Computed values

## Ag₃PO₄ (C2/c), n-type carriers
r²SCAN + spin-orbit coupling results
remark: The undoped crystal's own electrons and holes change the coefficient by 10 μV/K or more up to 10¹⁸ per cm³ at 900 K, and the second set's often at heavier doping and lower temperature too. Those values hang on the gap, and on giving electrons and holes the same relaxation time. r2SCAN usually makes a gap too narrow. HSE06 gives these bands a gap of 1.76 eV
Seebeck coefficient at 600 K (doping 1e+18 per cm³): -517 μV/K
Seebeck coefficient at 600 K (doping 1e+19 per cm³): -324 μV/K
Seebeck coefficient at 600 K (doping 1e+20 per cm³): -143 μV/K

## ScWN₃ (R3c), p-type conduction
HSE06 + spin-orbit coupling results
Seebeck coefficient at 600 K (doping 1e+18 per cm³): 837 μV/K
Seebeck coefficient at 600 K (doping 1e+19 per cm³): 639 μV/K
Seebeck coefficient at 600 K (doping 1e+20 per cm³): 441 μV/K
Seebeck coefficient at 600 K (doping 1e+21 per cm³): 244 μV/K